{"compound": "orthorhombic platinum monosilicide (100) surface", "space_group": "Pnma", "system": "11.2 Å thick", "method": "optB88-vdW", "near-Fermi-level density of states (DOS, window half-width ≈ 0.2 eV) [states/eV per atom]": 0.263}
{"compound": "Ge2Al2S5", "space_group": "P-3m1", "system": "sheet, 1 layer", "method": "rev-vdW-DF2", "energy of cleavage [J m⁻²]": 0.31}
{"compound": "ilmenite potassium metaantimonate", "method": "DFT (PBE)", "static relative permittivity": 7.7}
{"compound": "Mg4SnSiO8", "space_group": "F-43m", "method": "DFT (PBE)", "effective mass of electrons [mₑ]": 0.31}
{"compound": "InAlAsBi", "space_group": "R3m", "system": "(11-20) surface, 20.1 Å film", "method": "r2SCAN meta-GGA", "E_vac − E_VBM [eV]": 4.69}
{"compound": "inverse spinel dimagnesium titanate", "space_group": "Imma", "system": "neutral Mg-on-Ti antisite, 28-site supercell", "method": "SCAN", "total spin magnetic moment of the cell [μB]": 2, "max. atomic spin moment ms [μB]": 0.307}
{"compound": "trigonal SnPt3S2Se6", "space_group": "P3m1", "system": "P-for-Se substitution (site 6 of 6), site fraction 1/24", "method": "PBE+D3(BJ)", "near-Fermi-level density of states (DOS, window half-width ≈ 0.4 eV) [states/eV per atom]": 0.207}
{"compound": "zinc-blende gallium monophosphide (110) surface", "system": "9.6 Å thick", "measured": "electron affinity = 3.45 eV (single crystal, (110) face, cleaved surface, approximate preliminary value, photoemission)", "method": "RPBE", "E_vac − E_CBM [eV]": 4.12}